Computed values

| Formula | Method | Average distance between Cs and its 9 nearest neighbours [Å] |
|---|---|---|
| Cs₃HSe₂O₈ phase III | HSE06 hybrid DFT | 3.268 |